DFT results

- Ge(110) with a monolayer of H (one on each outermost Ge atom), etch step (*Ge)(*GeH)2GeF + HCl(g) → (*GeH)2GeClF + *GeH (HCl breaking the Ge-Ge back bond), computational cell spanning 1.36 nm² in the surface plane: r2SCAN+rVV10 (remark: so low a frequency is only rough) TS imag. freq. (lower limit) 193 cm-1